r2SCAN+rVV10 predicts that the reaction Si-O-H* + AlMe3 → Si-O-AlMe2* + CH4 (next cycle's ligand exchange; following O-H* + SiCl4 → O-SiCl3* + HCl and then O-SiCl3* + H2O → O-SiCl2(OH)* + HCl and then O-SiCl2(OH)* + H2O → O-SiCl(OH)2* + HCl and then O-SiCl(OH)2* + H2O → O-Si(OH)3* + HCl; the grafted Si is bonded to one O of the surface) on (101)-oriented alpha-cristobalite SiO2 with a silanol number of 4.9 OH/nm2 (all single silanols) (cell area 1.63 nm²) (remark: charges from the smooth valence density) has a Bader charge of the reacting O atom at the transition state of -1.55 e, a Bader charge of the reacting H atom at the transition state of 0.56 e, a Bader charge of the reacting Al atom at the transition state of 2.32 e and a Bader charge of the reacting C atom at the transition state of -0.60 e.